Simulation summary

CdBeS2 [Pmc21] was studied in r2SCAN, where its phonon free energy at 50 K equals 50 meV/atom, its phonon free energy at 100 K equals 47 meV/atom, its phonon free energy at 200 K equals 34 meV/atom, its phonon free energy at 298 K equals 12 meV/atom, its phonon free energy at 600 K equals -96 meV/atom and its phonon free energy at 1000 K equals -296 meV/atom.
TiCoLa2O6 [P21/c] (calculated at 300 K) was studied in r2SCAN+U, where its median mean free path (MFP) of heat-conducting phonons equals 44 nm, its median group speed of heat-conducting phonon modes equals 3.0 km s⁻¹ and its median phonon scattering time for heat-carrying modes equals 14 ps.